Q: What does RPBE give for chlorine substituted for silicon at the (131) twin boundary in C54-structured TiSi$_{2}$ (one solute per 0.73 nm² of boundary, lattice parameters ordered a < b < c) (remark: not checked against measurements)?
A: The segregation energy at the most stable site, relative to a substitutional site in bulk TiSi$_{2}$ (negative = favorable segregation) is -0.37 eV.

Q: What does r2SCAN give for a Si interstitial (Si$_{i}$) in α-aluminum(III) oxide (net charge +4 e)?
A: The distance between Si and its 6 nearest O neighbours is 1.77 angstrom, the Si–O stretching force constant for the 6 nearest O neighbors is 7.6 eV/Å², the distance between Si and its 2 nearest Al neighbours is 2.33 angstrom and the Si–Al stretching force constant for the 2 nearest Al neighbors is 13.2 eV/Å².

Q: What does rev-vdW-DF2 give for a vacancy of Sn in free-standing monolayer SnSe (puckered) (remark: a shallow level, mostly set by the cell's size; depends on the cell's size; one charge is never the lowest in HSE06 (negative U); such values missed their lab check)?
A: The (-/2-) double acceptor level above the valence band is 0.53 eV, the (-/2-) double acceptor level below the conduction band is 0.49 eV and the vacuum-referenced (-1/-2) charge transition level is -4.01 eV.

Q: What does PBE0-D3(BJ)//ωB97X-D3(BJ) give for F⁻ formation from gaseous TeF$_{3}$ by electron-induced ion-pair dissociation, leaving TeF$_{2}$⁺ (remark: not checked against measurements)?
A: The thermodynamic threshold energy at 0 K is 9.23 eV.

Task: estimate the HSE06-D3(BJ)//r2SCAN+rVV10 result for the etch step (*O)3SiF + NH3(g) → (*O)2SiF(NH2) + *OH (NH3 breaking the Si-O back bond) on OH-terminated amorphous SiO$_{2}$ (4.1 OH nm⁻²) (cleavage of the 1.61 Å bond of the Si initially coordinated by F at 1.58 Å and O at 1.60, 1.61 and 1.63 Å, cell area 1.45 nm²) (remark: r2SCAN+rVV10 missed its lab check on barriers; a higher saddle may lie on the way; one patch of a glass that a learned potential made; one site of one small amorphous model; the reference surface relaxed to a lower form; the surface is metastable, as it has a lower form).
Answer: intrinsic activation barrier (referenced to the adsorbed reactants) 1.08 eV, energy of the transition state with respect to the infinitely separated reactants 0.41 eV and energy barrier for the reverse reaction 1.16 eV

Q: What does PBEsol give for oxygen-doped wurtzite Al$_{0.75}$Sc$_{0.25}$N (6.25% of the anion sites) with 2.08% compensating cation vacancies ((0001) film, -3% biaxial strain, one Al$_{35}$Sc$_{12}$N$_{45}$O$_{3}$ SQS, single-domain) (remark: not checked against measurements)?
A: The stiffness matrix element C11 is 325 GPa, the stiffness matrix element C12 is 167 GPa, the stiffness matrix element C13 is 125 GPa, the stiffness matrix element C33 is 302 GPa and the stiffness matrix element C44 is 74 GPa.

Q: What does CCSD(T)//ωB97X-D3(BJ) give for gaseous SiBrI3 (name: bromotriiodosilane)?
A: The ionization energy without geometry relaxation is 9.44 eV.

Q: What does r2SCAN give for an In atom (bonded to 5 O; 2.66 Å from the defect) at interstitial H (charge -1; as a hydroxyl; nearest metals Zn at 2.5 Å, In at 2.7 Å, In at 2.8 Å, Ga at 2.9 Å and Zn at 2.9 Å) in amorphous In-Ga-Zn oxide (In:Ga:Zn = 2:2:1) (remark: such values missed their lab check, which had only other elements; a learned potential made the glass; it may ionize in a larger cell; metals trap two of the electrons, and in HSE06 such forms are almost never as stable as charge +1; includes a lasting rearrangement of the glass)?
A: The ¹¹⁵In C_Q is -161 MHz and the asymmetry parameter η of the electric field gradient tensor is 0.51.

Task: estimate the r2SCAN ΔSCF on r2SCAN+rVV10 geometries result for an N atom (in C8H23HfN4; bonded to 2 C and Hf) of reacted Hf(NMe2)4 (split into C8H23HfN4 (on W) and H (on W)) on bare (110)-oriented tungsten surface (adsorbate coverage of 0.88 per nm²) (remark: not checked against measurements; other products may be lower; the hole is probably overscreened in this small cell; a charge-transfer final state, so the main line may lie higher).
Answer: work-function-corrected N 1s BE shift (adsorbate-free surface Φ added) relative to N bonded to 2 C and Hf in gas-phase TDMAHf 0.14 eV and final-state (screening) part of the N 1s shift (relative to N bonded to 2 C and Hf in gaseous Hf(NMe2)4, after adding the adsorbate-free surface's work function) -1.57 eV

Q: What does HSE06-D3(BJ)//r2SCAN+rVV10 give for the reaction AsH3(g) → AsH2* + H* (dissociative adsorption; AsH2 goes to the In atom and H to the P atom) at the two atoms of one dimer (bare In and bare P) on clean InP(001)-2×4 with mixed dimers (2.77 nm² cell) (remark: r2SCAN+rVV10 missed its lab check on barriers)?
A: The transition-state energy relative to the adsorbed state is 0.90 eV, the E$_{TS}$ − E(separated reactants) is 0.25 eV and the activation energy for the back reaction is 1.40 eV.

Q: What does a collision-limit estimate on PBE0-D3(BJ) with Lindemann falloff give for the gas-phase reaction Si(CH3)3(OC(CF3)(CHC(CF3)(O))) → Si(CH3)2(OC(CF3)(CHC(CF3)(O))) + CH3 (remark: not checked against measurements)?
A: The log k upper limit (base 10, k in s⁻¹) at 300 °C and 100 Pa N$_{2}$ is 4.9.

Task: estimate the rev-vdW-DF2 result for Al(CH3)2 adsorbed on Al-terminated θ-CuAl2(001) precovered with 21.9 Cu per nm² (1.46 nm² cell) (remark: this method missed its lab check on clean surfaces; the surface itself rearranges; the layer rearranges into a lower form than its reference; an adsorbed state may be short-lived; the layer has a lower arrangement that the search missed; the layer is metastable).
Answer: reaction energy of formation from solid aluminum, gaseous CH$_{4}$ and gaseous H$_{2}$ -0.07 eV and ΔΔE_ads vs. clean surface (positive = weaker binding) -0.85 eV

Q: What does DD-PBE0 give for an O vacancy holding one H in amorphous In-Ga-Zn oxide (In:Ga:Zn = 4:1:1) (remark: a learned potential made the glass; not checked against measurements)?
A: The σ(ΔE) over sites per H for vacancy filling from H$_{2}$(g), q$_{empty}$ = 0, q$_{filled}$ = +1, E$_{F}$ = E$_{CBM}$ is 0.21 eV and the σ(ΔE) over sites per H for vacancy filling from H$_{2}$(g), q$_{empty}$ = +2, q$_{filled}$ = +1, E$_{F}$ = E$_{CBM}$ is 0.47 eV.

Task: estimate the HSE06 on r2SCAN geometries result for a Zn atom (bonded to 4 O; 3.66 Å from the defect) at an O vacancy holding one H (charge +1; as H on metal; the missing O was bonded to 3 In and 1 Ga; nearest metals In at 2.2 Å, Ga at 2.3 Å, In at 2.3 Å, In at 2.7 Å and Ga at 3.6 Å) in amorphous InGaZnO$_{4}$ (remark: such values missed their lab check; a learned potential made the glass).
Answer: ⁶⁷Zn quadrupole coupling C_Q (eQV_zz/h) 17.8 MHz

Task: estimate the rev-vdW-DF2 result for SiClN(CH$_{3}$)$_{2}$(ads) on the mixed Ni–Si termination of NiSi(010) (unit cell edges b < a < c).
Answer: net Bader charge of the adsorbate -0.27 e, adsorption-induced work function change at a coverage of one adsorbate per 1.16 nm² -0.46 eV and harmonic ν$_{max}$ of the adsorbate 3024 1/cm

Q: What does transition-state theory on HSE06-D3(BJ)//r2SCAN+rVV10 with a CCSD(T) cluster correction give for the reaction GeH4(g) → GeH3* + H* (dissociative adsorption) at two bonded surface atoms (bare Si and bare Si) on H-covered Si(110) surface, apart from the reacting sites (surface supercell of 1.25 nm²) (remark: r2SCAN+rVV10 missed its lab check on barriers)?
A: The log10 of the reaction rate per free site in s⁻¹ from the gas at 1 Torr and 400 °C is 0.7, the log10 of the reaction rate per free site in s⁻¹ from the gas at 1 Torr and 600 °C is 1.2, the log10 of the reaction rate per free site in s⁻¹ from the gas at 1 Torr and 800 °C is 1.6, the log10 of the reaction rate per free site in s⁻¹ from the gas at 1 Torr and 1000 °C is 1.9, the log10 of the rate coefficient in s⁻¹ for crossing the barrier out of the adsorbed state at 400 °C is 8.2 and the log10 of the rate coefficient in s⁻¹ for crossing the barrier out of the adsorbed state at 600 °C is 9.1.

Q: What does optB86b-vdW on r2SCAN geometries give for Ag migration by the vacancy mechanism in TaN in P-6m2 (on N's site, paired with a vacancy of N) (remark: the same calculation in r2SCAN missed its lab check; may not be converged with the cell's size; an upper bound)?
A: The extrinsic diffusion activation energy (fixed vacancy concentration) is 2.56 eV.

Task: estimate the HSE06 result for (Y,Ce):ZrO$_{2}$, tetragonal P42/nmc, 12.5% Y plus 6.25% Ce cation-site substitution with compensating vacancies on 3.12% of O sites (zero stress, one Zr$_{26}$Y$_{4}$Ce$_{2}$O$_{62}$ special quasirandom structure (SQS)) (remark: not checked against measurements; the tetragonal cell is distorted, and is tetragonal only on average).
Answer: mean high-frequency relative permittivity 4.60

Task: estimate the HSE06 ΔSCF result for an added N atom (bonded to 3 Si at 1.71 to 1.76 Å; 4.1 Å into the 4H-SiC from the interface at the Si face (0001) of 4H-SiC) at a C vacancy with 3 N in place of 3 Si beside it (charge -3; 3.8 Å into the 4H-SiC from the interface at the Si face (0001) of 4H-SiC) in a stack of SiO2 on the polar faces of 4H-SiC (remark: atoms' shifts narrowly missed their lab check; one small model of the interface; includes a wider rearrangement of the stack; atoms move off their sites).
Answer: N 1s CEBE (zero at E$_{V}$ of 4H-SiC, scale calibrated to one measured line) 394.47 eV

Task: estimate the B3LYP-D4/C-PCM result for the second transition state in the aqueous oxidation of the Si-Si bond of SiH2-SiH2 in the ring SiH2(SiH2)3 (a cluster model of amorphous silicon) by peracetic acid (3 further explicit waters, etchant at 1 mol/L, multistep oxidation; at this point: Si-O forms, Si-Si breaks, O-O breaks and 2 H transfers).
Answer: length of the Si–Si bond to the leaving group 2.457 angstrom, unsigned wavenumber of the imaginary mode 399 1/cm, forming Si–O bond distance 2.713 angstrom and bond angle between the attacking and departing groups 41 °

Task: estimate the r2SCAN-D4//ωB97X-D3(BJ) result for gaseous OsI (name: osmium monoiodide) (remark: not checked against measurements; includes a large, rough spin-orbit shift; an electronic state is unsure; not a one-electron transition, so may not be a spectrum's first strong band).
Answer: ionization energy without geometry relaxation 8.22 eV

Task: estimate the r2SCAN on HSE06 geometries result for a vacancy of Si in HfSiO4 in I41/amd (charge -2, spin 1, about C2 symmetry, nucleus: Hf with 8 O at 1.98 to 2.42 Å, 2.13 Å from the atom with the most spin, mean of 2 alike) (remark: this charge is never the stable one).
Answer: N↑ − N↓ in the atom's Voronoi cell -0.007 electrons

Task: estimate the rev-vdW-DF2 result for atomic I adsorbed on Si-terminated ZrSi2(021) (axes c < a < b).
Answer: smallest bond length between I of the adsorbate and Si of the surface 2.58 angstrom and smallest bond length between I of the adsorbate and Zr of the surface 3.03 angstrom

Task: estimate the PBEsol ΔSCF on r2SCAN+rVV10 geometries result for a C atom (in CH3O3S; bonded to 3 H and S) of reacted MeSO3H (split into CH3O3S (on Hf) and H (on O)) on amorphous HfO2 with 6.7 OH per nm² (coverage 0.84 per nm²) (remark: its lab check passed, but had no case like this; one small patch, and a learned potential made the glass; other products may be lower).
Answer: C 1s XPS binding energy referred to the vacuum level of the surface before adsorption and calibrated to a single measured peak 290.31 eV